At the DFT (PBE) level, Ca2YAs2 (P-3m1, trigonal) shows a calculated electronic band gap of 0.00 eV.